Relaxed structures from a DFT study of the reaction SiH2I2* → SiH2I* + I* on Ru/Si-terminated CsCl-type RuSi(110) precovered with 6.2 CO per nm²

They can include metastable forms and reference structures, such as a clean host or a free molecule. Learned potentials proposed many of the starting structures, and made any amorphous part.

A slab (C6O6Ru32Si32), relaxed in rev-vdW-DF2 with the first 32 atoms held:
76
Lattice="10.1525 0 0 -3.3842 9.5719 0 0 0 22.5" pbc="T T F"
Ru 0.846 1.196 6
Si 3.384 1.196 6
Ru 5.922 1.196 6
Si 8.46 1.196 6
Si 0 3.59 6
Ru 2.538 3.59 6
Si 5.076 3.59 6
Ru 7.614 3.59 6
Ru -0.846 5.982 6
Si 1.692 5.982 6
Ru 4.23 5.982 6
Si 6.768 5.982 6
Si -1.692 8.375 6
Ru 0.846 8.375 6
Si 3.384 8.375 6
Ru 5.922 8.375 6
Si 0 0 8.072
Ru 2.538 0 8.072
Si 5.076 0 8.072
Ru 7.614 0 8.072
Ru -0.846 2.393 8.072
Si 1.692 2.393 8.072
Ru 4.23 2.393 8.072
Si 6.768 2.393 8.072
Si -1.692 4.786 8.072
Ru 0.846 4.786 8.072
Si 3.384 4.786 8.072
Ru 5.922 4.786 8.072
Ru -2.538 7.179 8.072
Si 0 7.179 8.072
Ru 2.538 7.179 8.072
Si 5.076 7.179 8.072
Ru 0.893 1.163 10.118
Ru 2.612 3.538 10.134
Si 0.001 3.59 10.133
Ru 7.54 3.639 10.134
Ru -0.894 6.015 10.118
Si 3.389 1.19 10.166
Ru 5.952 1.179 10.167
Si 8.486 1.227 10.159
Si 5.076 3.588 10.157
Si 1.667 5.953 10.159
Ru 4.2 5.999 10.167
Si 6.761 5.987 10.167
Si -1.693 8.374 10.159
Ru 0.85 8.372 10.174
Si 3.384 8.376 10.162
Ru 5.917 8.378 10.175
Ru -0.853 2.452 12.074
Ru 0.856 4.732 12.074
Si 5.115 0 12.197
Si 0.013 0.087 12.198
Si 6.813 2.406 12.199
Si 3.34 4.773 12.2
Si -0.014 7.094 12.197
Si 5.039 7.178 12.197
Ru 2.495 0.021 12.303
Ru 4.291 2.341 12.315
Si 1.644 2.394 12.315
Si -1.641 4.786 12.317
Ru 5.854 4.83 12.316
Ru -2.501 7.149 12.303
Ru 2.476 7.196 12.348
Ru 4.295 9.56 12.348
C 7.665 0.158 14.236
C 4.156 2.421 14.214
C 5.999 4.748 14.213
C 2.488 7.027 14.236
C 7.368 7.378 14.176
C -0.607 9.368 14.177
O 7.177 7.537 15.303
O -0.418 9.211 15.304
O 7.661 0.267 15.385
O 4.06 2.471 15.362
O 6.101 4.697 15.361
O 2.489 6.92 15.385
